r2SCAN gives Ba2CaH6 (space group P-3m1) a net magnetic moment μ of 0.00 Bohr magnetons per atom. r2SCAN+rVV10 gives monoclinic TlInCl₆ (space group C2/m, no. 12) a theoretical density of 4.18 g/cm3, an energy relative to the most stable decomposition products of 34 meV per atom and an atomization energy per atom of 2.77 eV atom⁻¹. r2SCAN gives tetragonal ZnSO₄ (space group I4̄, no. 82) a net magnetic moment μ of 0.00 Bohr magnetons per atom. r2SCAN+rVV10 predicts that rhombohedral MoS₂ has an interlayer sliding barrier of 1.78 meV Å⁻² and an interlayer sliding barrier (at the harder gap if there are two) of 1.78 meV Å⁻². VASP (PBE) predicts that 3C-SiC:NV⁻ (Ge cap, Sn back, strain (−1, −1, +0.5)%) has an axial zero-field splitting of 1579 MHz, an A_iso(¹³C, C1) of 69.7 MHz and a ¹³C dipolar hyperfine coupling b at C1 of 21.6 MHz. HSE06 gives tetragonal Sr₂ZnN₂ (space group I4/mmm, no. 139) a calculated energy gap of 1.69 eV. VASP (PBEsol with hybrid band edges) predicts that boron-doped 4H-SiC with a doping concentration of 10^17.5 cm⁻³, grown at 1400 °C, an anion share of 0.9 and a hydrogen pressure of 10^−1 bar (remark: hydrogen from H2 or its compound with the anion, whichever gives it the lower chemical potential) has a log₁₀(p/cm⁻³) of 15.54, a common logarithm of the compensating charge per cubic centimetre of 13.37 and a solute supersaturation Δμ of -0.319 eV. r2SCAN+rVV10 predicts that the (120) face of tetragonal Zr₅Te₄ (space group I4/m, no. 87) has an E_vac − E_F of 3.57 eV. VASP (PBEsol) gives cubic BN doped with beryllium to a concentration of 10^19.78 cm⁻³ and annealed at 700 °C after growth at 1700 °C, anion share 0.5 and a hydrogen pressure of 10^−1 bar (remark: hydrogen from H2 or its compound with the anion, whichever gives it the lower chemical potential) an acceptor energy level of 0.174 eV. LDA gives cubic AcAlO₃ (space group Pm3̄m, no. 221) (compare: mixture) a V_LDA of 11.08 A^3/atom and an E_form calculated within the LDA of -3.698 eV atom⁻¹. r2SCAN+rVV10 gives rhombohedral Th₃CO₃Se (space group R3m, no. 160) a net magnetic moment μ of 0.00 Bohr magnetons per atom. VASP (RPBE) predicts that the Pt overlayer on Ir/Ru(0001) held at 10 Pa and 25 °C has a lowest swap energy with the first subsurface layer of 0.62 eV, an activation energy for O + H of 1.03 eV, an energy barrier for the OH + H reaction of 0.54 eV and a log10(cleaning time/s) of 4.68. r2SCAN+rVV10 predicts that tetragonal CuGa₅Te₈ (space group P4̄2m, no. 111) has a net magnetic moment μ of 0.00 Bohr magnetons per atom. vdW-DF3-opt2 gives monoclinic SnGeS₂ (space group P2₁/m, no. 11) a theoretical density of 4.68 g/cm3 and an energy relative to the most stable decomposition products of 14 meV per atom. r2SCAN+rVV10 predicts that CuTi2TaS6 (space group R-3) has a volume per atom of 17.5 A^3/atom. PBE gives PtAl (space group Cmcm) a net magnetic moment μ of 0.00 Bohr magnetons per atom. VASP (RPBE) predicts that Os(0001) with a top layer of Ru₃Os (temp. 50 °C, pressure 1000 Pa) (remark: counted from water less hydrogen) has an energy of adsorbed oxygen of -0.15 eV. vdW-DF-cx gives trigonal TlGeCl₇ (space group P3̄, no. 147) a formation enthalpy of -0.94 eV atom⁻¹. r2SCAN predicts that the (101) face of monoclinic NaHf₄P₅ (space group C2/m, no. 12) has an E_vac − E_F of 3.83 eV. r2SCAN predicts that rhombohedral LuAlCO (space group R3̄m, no. 166) has a theoretical density of 7.52 g/cm3, an energy relative to the most stable decomposition products of 0 meV per atom and an atomization energy per atom of 6.48 eV atom⁻¹. r2SCAN+rVV10 gives orthorhombic Ra₃ScPo₂S₃ (space group Fmm2, no. 42) (remark: the magnetic order is undecided) an E(lowest non-FM order) − E(FM) of -1 meV per magnetic atom. r2SCAN+rVV10 gives trigonal KScSeS (space group P3m1, no. 156) a formation enthalpy of -1.93 eV atom⁻¹. r2SCAN+rVV10 gives ZrSnBr6 (space group R-3) a formation enthalpy of -1.27 eV atom⁻¹. r2SCAN predicts that cubic Tl₃ZnF₅ (space group P4̄3m, no. 215) has a theoretical density of 6.80 g/cm3, an energy relative to the most stable decomposition products of 97 meV per atom and an atomization energy per atom of 3.40 eV atom⁻¹.